{"formula": "Co2AgAl4 intermetallic", "sg": "No. 166", "case": "(11-20) facet, 7.0 Å slab", "xc": "DFT (PBEsol)", "surface energy [J/m²]": 1.65}
{"formula": "AlGa3N2P2", "sg": "No. 160", "case": "(11-20) facet, 5.3 Å slab", "xc": "r²SCAN+SOC", "remark": "doubtful: it includes the strain energy of another functional's geometry", "surface energy [J/m²]": 0.82}
{"formula": "LaZn3Al intermetallic", "sg": "No. 107", "case": "(100) facet, 4.3 Å slab", "xc": "r2SCAN meta-GGA", "surface energy [J/m²]": 1.24}
{"formula": "Ca2PtAu", "sg": "P4/mmm", "case": "(110) surface, 5.0 Å film", "xc": "DFT (PBEsol)", "surface energy [J/m²]": 0.73}
{"formula": "Ta10Nb3 intermetallic", "sg": "No. 2", "case": "(010) facet, 16.2 Å slab", "xc": "r2SCAN meta-GGA", "surface energy [J/m²]": 2.85}
{"formula": "potassium palladium telluride K2Pd3Te4", "sg": "No. 69", "case": "(001) facet, 20.2 Å slab", "xc": "r²SCAN+SOC", "remark": "doubtful: it includes the strain energy of another functional's geometry", "surface energy [J/m²]": 0.08}
{"formula": "niobium monoxide (NbO)", "sg": "No. 221", "case": "(110) facet, 3.9 Å slab", "xc": "r2SCAN meta-GGA", "surface energy [J/m²]": 2.89}
{"formula": "Ga2InAs2Sb", "sg": "No. 119", "case": "(100) facet, 4.2 Å slab", "xc": "DFT (PBEsol)", "surface energy [J/m²]": 0.48}
{"formula": "Ba5AgZn4 intermetallic", "sg": "No. 123", "case": "(110) facet, 11.3 Å slab", "xc": "PET-OMAD-S (machine-learned potential)", "surface energy [J/m²]": 0.34}
{"formula": "CuHgO2", "sg": "C2/m", "case": "(010) surface, 9.0 Å film", "xc": "DFT (PBEsol)", "surface energy [J/m²]": 1.22}
{"formula": "PtNi2Ga", "sg": "I-4m2", "case": "(100) surface, 3.7 Å film", "xc": "DFT-LDA", "remark": "doubtful: it includes the strain energy of another functional's geometry", "surface energy [J/m²]": 2.28}
{"formula": "NbRu3 intermetallic", "sg": "No. 139", "case": "(100) facet, 5.8 Å slab", "xc": "DFT (PBEsol)", "surface energy [J/m²]": 3.12}
{"formula": "SrMgSn intermetallic", "sg": "No. 62", "case": "(100) facet, 16.2 Å slab", "xc": "r²SCAN+rVV10", "remark": "doubtful: it includes the strain energy of another functional's geometry", "surface energy [J/m²]": 1.13}
{"formula": "copper antimonide Cu8Sb", "sg": "No. 139", "case": "(110) facet, 11.0 Å slab", "xc": "PET-MAD-S 1.6 (machine-learned potential)", "surface energy [J/m²]": 1.81}
{"formula": "CrB-type YGe", "case": "(110) facet, 7.9 Å slab", "xc": "mBEEF", "remark": "doubtful: it includes the strain energy of another functional's geometry", "surface energy [J/m²]": 1.54}
{"formula": "aluminum monoxycarbide (Al2CO)", "sg": "No. 122", "case": "(110) facet, 9.4 Å slab", "xc": "GAM", "surface energy [J/m²]": 1.56}
{"formula": "Bi2Sr2O2Te3", "sg": "No. 12", "case": "(010) facet, 8.5 Å slab", "xc": "HSE06 hybrid DFT", "remark": "doubtful: it includes the strain energy of another functional's geometry", "surface energy [J/m²]": 0.43}
{"formula": "cobalt monosilicide (CoSi)", "sg": "No. 62", "case": "(100) facet, 7.9 Å slab", "xc": "r²SCAN+rVV10", "surface energy [J/m²]": 3.06}
{"formula": "NiZrGe half-Heusler", "case": "(110) facet, 8.2 Å slab", "xc": "HSE06 hybrid DFT", "remark": "doubtful: it includes the strain energy of another functional's geometry", "surface energy [J/m²]": 2.32}
{"formula": "YAgAl intermetallic", "sg": "No. 187", "case": "(11-20) facet, 6.9 Å slab", "xc": "r2SCAN meta-GGA", "remark": "doubtful: the cells may differ in a second way, such as a distortion that only some of them made, so their differences needn't come from the stated change", "surface energy [J/m²]": 1.35}
{"formula": "Zn2Cd2S3Se", "sg": "No. 160", "case": "(11-20) facet, 8.0 Å slab", "xc": "SevenNet-0 (machine-learned potential)", "surface energy [J/m²]": 0.34}
{"formula": "TiAl5 intermetallic", "sg": "No. 12", "case": "(010) facet, 8.5 Å slab", "xc": "EAM (force field)", "surface energy [J/m²]": 0.93}
{"formula": "TaPd3", "sg": "P63/mmc", "case": "(10-11) surface, 13.2 Å film", "xc": "DFT (PBEsol)", "surface energy [J/m²]": 2.30}
{"formula": "Ga6P5As", "sg": "No. 157", "case": "(10-10) facet, 5.8 Å slab", "xc": "HISS", "remark": "doubtful: it includes the strain energy of another functional's geometry", "surface energy [J/m²]": 0.89}
{"formula": "CuRbFCl2", "sg": "No. 140", "case": "(100) facet, 7.3 Å slab", "xc": "HSE12s", "remark": "doubtful: it includes the strain energy of another functional's geometry", "surface energy [J/m²]": 0.17}
{"formula": "Ni2AuSn4 intermetallic", "sg": "No. 166", "case": "(11-20) facet, 6.3 Å slab", "xc": "BEEF-vdW", "remark": "doubtful: it includes the strain energy of another functional's geometry", "surface energy [J/m²]": 0.74}
{"formula": "BaAg2SnS2Se2", "sg": "C2", "case": "(100) surface, 4.1 Å film", "xc": "r2SCAN meta-GGA", "surface energy [J/m²]": 0.33}
{"formula": "calcium palladium silver silicide CaPdAgSi2", "sg": "No. 119", "case": "(100) facet, 8.4 Å slab", "xc": "DFT (PBEsol)", "surface energy [J/m²]": 1.20}
{"formula": "PdAuIn2 intermetallic", "sg": "No. 123", "case": "(110) facet, 4.7 Å slab", "xc": "HSE06 hybrid DFT", "remark": "doubtful: it includes the strain energy of another functional's geometry", "surface energy [J/m²]": 0.56}
{"formula": "Ru3Ir intermetallic", "sg": "No. 194", "case": "(0001) facet, 8.6 Å slab", "xc": "HSE06 hybrid DFT", "remark": "doubtful: it includes the strain energy of another functional's geometry", "surface energy [J/m²]": 2.92}
{"formula": "L21 InNi2Zr", "case": "(110) facet, 4.4 Å slab", "xc": "PET-MAD-S 1.6 (machine-learned potential)", "surface energy [J/m²]": 1.61}
{"formula": "YIrGe", "sg": "Pnma", "case": "(010) surface, 6.4 Å film", "xc": "DFT (PBEsol)", "surface energy [J/m²]": 1.73}